Calculated properties

Q: What does r2SCAN+rVV10 give for the ligand transfer Cl* + SiI(CH3)3 → I* + SiCl(CH3)3, which hands I to a top Cu atom (originally bonded to 3 Cl) on (110) facet of CuCl (1.60 nm² surface cell) (remark: the whole slab distorted, so it may not be the real surface)?
A: The Bader charge of the reacting Cu atom at the transition state is 0.55 e, the Bader charge of the reacting Cl atom at the transition state is -0.64 e, the Bader charge of the reacting Si atom at the transition state is 2.69 e and the Bader charge of the reacting I atom at the transition state is -0.38 e.

Q: What does r2SCAN+rVV10 give for the reaction AlMe2(OiPr) → AlMe(OiPr)* + Me* (dissociative adsorption) on bare Cu(111) (0.88 nm² cell)?
A: The Bader charge of the reacting Cu atom at the transition state is 0.00 e, the Bader charge of the reacting Al atom at the transition state is 2.19 e and the Bader charge of the reacting C atom at the transition state is -0.39 e.